Compound	Space group	System	Theory	Result
orthorhombic carbon bisulfide	Cmce, orthorhombic	(0 1 1) surface plane	r2SCAN+rVV10	surface energy 0.11 J/m2
orthorhombic Nd3NiGa10	Pmmm, orthorhombic	-	r2SCAN meta-GGA	bulk modulus 86 GPa